Calculated properties

We ran DFT-HSE06 on ScGaN2 (Pmc21) and found that its electron Fermi-surface complexity factor calculated with the HSE06 hybrid functional is 1.1, its minimum eigenvalue of the electron effective mass tensor at the HSE06 level is 0.20 m0, its effective mass m* of electrons along the axis of largest mass from the HSE06 hybrid functional is 0.45 m0, its minimum vertical separation between the two lowest conduction bands near the CBM (HSE06) is 1.16 eV, its assured n-type complexity factor calculated with the HSE06 hybrid functional is 1.1 and its assured electron DOS mass mde calculated with the HSE06 hybrid functional is 0.33 m0.
We ran DFT-HSE06 on CaV2O6 (C2/m) and found that its electron Fermi-surface complexity factor calculated with the HSE06 hybrid functional is 2.3, its minimum eigenvalue of the electron effective mass tensor at the HSE06 level is 3.47 m0, its effective mass m* of electrons along the axis of largest mass from the HSE06 hybrid functional is 14.87 m0, its minimum vertical separation between the two lowest conduction bands near the CBM (HSE06) is 0.01 eV, its assured n-type complexity factor calculated with the HSE06 hybrid functional is 2.2 and its assured electron DOS mass mde calculated with the HSE06 hybrid functional is 7.79 m0.